Calculated properties

1. Mn₂Fe₂AlB₄(121) surface [Immm]: r²SCAN WF 4.83 eV
2. NbV4CrAu2 [P-4m2], (110) surface: r²SCAN WF 4.14 eV
3. chromium(II) sulfide(100) surface [P6₃/mmc]: r²SCAN WF 4.62 eV
4. MgIn₂Sn₂Sb₂(011̄2) surface [R3̄m]: r²SCAN WF 4.15 eV
5. ZrWN₂(110) surface [Pnma]: r²SCAN WF 3.64 eV
6. TcNi₂B₂(114) surface [Pmmm], spin polarization neglected: r²SCAN WF 5.24 eV
7. LuRu₃B₂(213̄1) surface [P6/mmm]: r²SCAN WF 4.21 eV
8. full-Heusler Co₂MnGe(110) surface: r²SCAN WF 4.63 eV
9. FeNi₅Ge₂(101) surface [I4₁/amd]: r²SCAN WF 4.66 eV
10. LaCoGe₂(110) surface [Cmcm]: r²SCAN WF 3.03 eV
11. Nb3Ni [Pm-3n], (111) surface, no spin: r²SCAN WF 3.77 eV
12. Fe₉Si(103) surface [P4/mmm]: r²SCAN WF 4.31 eV
13. Y₆FeNi(031) surface [P2₁/m]: r²SCAN WF 3.36 eV
14. Th₂NiP₂(101̄4) surface [P6₃/mmc], spin polarization neglected: r²SCAN WF 3.08 eV
15. Cr₄Pd(310) surface [I4/m]: r²SCAN+rVV10 WF 4.03 eV
16. Ba₃Sn₄Ge₂(112̄0) surface [P3m1]: r²SCAN WF 3.54 eV
17. FeIr3 [Pm-3m], (111) surface: r²SCAN WF 5.22 eV
18. MgNiAs(101) surface [Pnma], spin polarization neglected: r²SCAN WF 3.69 eV
19. ScNi₂Pd₄(151) surface [Cmmm]: GGA-PBEsol WF 4.64 eV
20. pentatungsten trisilicide(101) surface [I4/mcm]: r²SCAN WF 4.68 eV
21. Ti6Ge5 [Ibam], (001) surface: r²SCAN WF 3.55 eV
22. SrCr4N4 [I4/m], (100) surface: r²SCAN WF 2.08 eV
23. Mn₂FeRu(213) surface [I4/mmm]: r²SCAN WF 4.20 eV
24. PdGaAl [R-3m], (02-21) surface: r²SCAN WF 4.17 eV